First-principles data

| formula | symmetry | method | result |
|---|---|---|---|
| C15 Fe2Lu | - | GGA-PBE | formation energy from the elements -0.16 eV/atom |
| Cl2Eu2HfO4 | No. 139 | GGA-PBEsol | Hubbard-I f-to-conduction-band excitation energy 8.3 eV |
| Ba2CuAlS4 | I-4 | r²SCAN | r2SCAN electronic dielectric constant 5.57 |
| ordered Ba0.45Sr0.55O | No. 166 | r²SCAN | density 5.52 g cm⁻³; energy relative to the most stable decomposition products 23 meV/atom; atomization energy per atom 5.23 eV/atom |
| Br6Hg3Y | No. 12 | r2SCAN+rVV10 | cell volume per atom 31.6 Å^3/atom |
| MoO4P | No. 63 | r2SCAN+U | cell volume per atom 11.8 Å^3/atom |
| Na2O6OsRu | No. 148 | r²SCAN | maximum local magnetic moment 1.15 μB; saturation magnetic polarisation Js 0.00 T |
| F6LiP | No. 146 | HSE | calculated Eg^dir 10.76 eV |